| formula | space group | functional | lowest optical phonon at the zone centre (negative if imaginary) [cm⁻¹] |
|---|---|---|---|
| HfZrTi2Cr2Ru2 | #115 | PBEsol | 107.0 |
| Co2AgAl3 | #156 | SevenNet-0 (machine-learned potential) | 53.64 |
| TaNbN2 | #44 | PBEsol | 195.8 |
| Hf3V2In3 | #71 | PBEsol | 59.84 |